Q: What does r²SCAN give for K₃NaH₄S₄ in P1?
A: The optical absorption threshold at 10 per micron is 5.425 eV, the R at 589 nm is 5.717 %, the 589 nm refractive index is 1.628, the k (589 nm) is 0.000, the 193 nm refractive index is 1.968 and the k (193 nm) is 0.549.

Task: estimate the TASK result for Zr₂TiS₃Se₃ in R3.
Answer: optical absorption threshold at 10 per micron 1.590 eV, R at 589 nm 38.66 %, 589 nm refractive index 3.910, k (589 nm) 1.178, 193 nm refractive index 2.000 and k (193 nm) 1.608

Q: What does rSCAN give for Ba₃As₂S₈ in P3̄m1?
A: The optical absorption threshold at 10 per micron is 3.360 eV, the R at 589 nm is 19.27 %, the 589 nm refractive index is 2.563, the k (589 nm) is 0.058, the 193 nm refractive index is 2.356 and the k (193 nm) is 1.721.

Q: What does r²SCAN give for SrGe₂O₅ in P1̄?
A: The optical absorption threshold at 10 per micron is 4.746 eV, the R at 589 nm is 10.07 %, the 589 nm refractive index is 1.929, the k (589 nm) is 0.000, the 193 nm refractive index is 2.133 and the k (193 nm) is 0.379.

Task: estimate the PBEsol result for CaSnP₂O₈ in C2/m.
Answer: optical absorption threshold at 10 per micron 4.827 eV, R at 589 nm 8.262 %, 589 nm refractive index 1.807, k (589 nm) 0.000, 193 nm refractive index 1.899 and k (193 nm) 0.231

Task: estimate the HSE12 result for Cu₂ZnGeSe₄ in Fmm2.
Answer: optical absorption threshold at 10 per micron 1.832 eV, R at 589 nm 29.99 %, 589 nm refractive index 3.311, k (589 nm) 0.578, 193 nm refractive index 2.463 and k (193 nm) 1.619

Q: What does GW (G0W0 from HSE06) give for B₂AsP in P4̄m2?
A: The optical absorption threshold at 10 per micron is 4.413 eV, the R at 589 nm is 24.73 %, the 589 nm refractive index is 2.978, the k (589 nm) is 0.000, the 193 nm refractive index is 4.775 and the k (193 nm) is 1.781.

Q: What does OFR2 give for ZrMo₂O₈ in C2/m (remark: doubtful: it relaxed to a cell whose proportions differ from the given one's by over 8%)?
A: The optical absorption threshold at 10 per micron is 3.350 eV, the R at 589 nm is 18.12 %, the 589 nm refractive index is 2.482, the k (589 nm) is 0.000, the 193 nm refractive index is 1.981 and the k (193 nm) is 1.241.